Computed values

[vdW-DF-cx] cubic Rh2Bi intermetallic [Fm-3m]: B0 = 136 GPa
[GGA-PBEsol] tetragonal Pb2SnTiO6 (lead tin titanium oxide) [P4mm]: B0 = 121 GPa
[rigid-ion Morse (force field)] tetragonal CaAl2TiO6 (calcium aluminum titanium oxide) [P4/mmm]: B0 = 196 GPa
[PET-OMat-S (machine-learned potential)] cubic perovskite strontium stannate: B0 = 142 GPa
[LDA] rhombohedral GeSc2Te4 [R-3m]: B0 = 38 GPa
[WC] cubic MnZn3 intermetallic [Pm-3m] (remark: not the ground state): B0 = 130 GPa
[GFN1-xTB (tight binding)] monoclinic Ga4P2AsSb [Cm]: B0 = 62 GPa
[GGA-PBEsol] cubic chromium [Im-3m]: B0 = 282 GPa [observed: bulk modulus 160.2 GPa]
[GGA-PBEsol] orthorhombic KBeN (potassium beryllium nitride) [Cmce]: B0 = 55 GPa
[AM05] tetragonal bismuth oxyselenide [I4/mmm]: B0 = 84 GPa
[LDA] TlIn2P3 [I-4m2]: B0 = 66 GPa
[GFN1-xTB (tight binding)] 2H-tungsten disulfide (remark: doubtful: it relaxed to a cell whose proportions differ from the given one's by over 8%): B0 = 63 GPa [observed: bulk modulus 61 GPa]
[GGA-PBE] BiNbO4 [Pnna]: B0 = 73 GPa
[SevenNet-0 (machine-learned potential)] rhombohedral Mg6PAs3 [R-3m]: B0 = 56 GPa
[PET-OMAD-S (machine-learned potential)] Hg3ZnTe4 [P-4m2]: B0 = 42 GPa
[LDA] ZrPI [P3m1]: B0 = 35 GPa
[PBEsol+D3(BJ)] rhombohedral cesium germanium iodide (remark: doubtful: this method may have relaxed the cell to another structure than the given one): B0 = 25 GPa
[r²SCAN] cubic tungsten triselenide [Pm-3m]: B0 = 83 GPa
[MACE-MPA-0 (machine-learned potential)] tetragonal silver metaborate [I-42d]: B0 = 178 GPa
[revPBE+D3(BJ)] w-BN [P63mc]: B0 = 385 GPa [observed: bulk modulus 400 GPa (wurtzite, 300 K)]
[GGA-PBEsol] AuCu3-type ScIn3 [Pm-3m]: B0 = 66 GPa
[GGA-PBE] zinc blende indium antimonide [F-43m]: B0 = 37 GPa [observed: bulk modulus 48.3 GPa (zincblende)]
[MACE-MPA-0 (machine-learned potential)] monoclinic Ba2HgZnO4 (barium mercury zinc oxide) [P2]: B0 = 64 GPa
[r²SCAN] cubic YCd3 intermetallic [Fm-3m]: B0 = 65 GPa
[SevenNet-l3i5 (machine-learned potential)] Pb3HfTi2O9 [P4mm]: B0 = 57 GPa
[PET-OMat-S (machine-learned potential)] tetragonal ZrRuSi2 (zirconium ruthenium silicide) [P4/mmm]: B0 = 171 GPa
[SevenNet-l3i5 (machine-learned potential)] trigonal YScInN3 (yttrium scandium indium nitride) [P3m1]: B0 = 180 GPa
[PET-OMAD-S (machine-learned potential)] orthorhombic ZrTa2 intermetallic [Fmmm]: B0 = 135 GPa
[CHGNet 0.3.0 (machine-learned potential)] fcc copper: B0 = 171 GPa [observed: bulk modulus 138 GPa (fcc)]
[LDA] orthorhombic germanium monosulfide: B0 = 45 GPa [observed: bulk modulus 40.7 GPa (alpha-SnS type)]
[GGA-PBEsol] Ga3P2As [Imm2]: B0 = 80 GPa
[GGA-PBE] B2 AuTi [Pm-3m]: B0 = 134 GPa